Calculated properties

C23H16S (P-1)
functional: r2SCAN+rVV10
mean Bader basin volume (C): 10.9 Å³
mean Bader basin volume (H): 6.7 Å³
mean Bader basin volume (S): 24.7 Å³

manganese(III) sulfide (C2/m)
functional: r2SCAN
mean Bader basin volume (Mn): 10.0 Å³
mean Bader basin volume (S): 24.3 Å³

Zr4RuIr3 (I4/mmm)
functional: r2SCAN
mean Bader basin volume (Zr): 12.7 Å³
mean Bader basin volume (Ru): 20.2 Å³
mean Bader basin volume (Ir): 23.8 Å³

RbTl2U3Se8 (Cm)
functional: r2SCAN+rVV10
mean Bader basin volume (Rb): 29.6 Å³
mean Bader basin volume (Tl): 36.1 Å³
mean Bader basin volume (U): 20.7 Å³
mean Bader basin volume (Se): 37.6 Å³